Crystal; Symmetry; System; Functional; Remark; Result
strontium pyrotantalate (Sr2Ta2O7); Cmcm, orthorhombic; Sr_Ta + Ta_Sr antisite pair, charge: 0; DFT-r2SCAN; -; formation energy of a pair of neighbouring anti-site defects 3.95 eV
InGa3N4; P-43m; N vacancy; r2SCAN with HSE06 band edges; -; "no. of unpaired electrons for defect charge +3 0.00; no. of unpaired electrons for defect charge +2 1; no. of unpaired electrons for defect charge +1 0.00"
IGZO (InGaZnO4); P2/m, monoclinic; substitutional Al impurity at the Ga site next to a substitutional N impurity at the O site (Al_Ga–N_O), an ordered alloy; DFT-HSE06; "Al_Ga–N_O(+5) may not be converged; Al_Ga–N_O(+4) has rearranged away from the named sites; Al_Ga–N_O(+4) may not be converged"; "charge-state transition level (+5/+4) referenced to the VBM 0.12 eV; charge-state transition level (+5/+4) under the CBM 2.86 eV"
YAM (yttrium aluminum monoclinic); -; O vacancy defect (Vac_O), site 4e at 0.32 0.72 0.38; r2SCAN with HSE06 band edges; further charges may be stable; "ZPL (h⁺ capture at q = 0) 3.48 eV; Franck–Condon shift for hole capture at charge 0 1.53 eV; mean phonon energy Eph for capture of a hole by the 0 charge state 62 meV; classical barrier for nonradiative hole capture in charge state 0 0.62 eV; peak emission energy Eem for hole capture at charge 0 (if radiative) 1.95 eV; emission FWHM at 300 K for hole capture in charge state 0 0.79 eV"